Calculated properties

PET-OMAD-S (machine-learned potential) gives Sc2SeN (P4/mmm, #123) (remark: doubtful: the cell and its end members may not have kept one structure) an energy of mixing from ScSe and ScN in the Fm-3m structure of 500.5 meV/atom.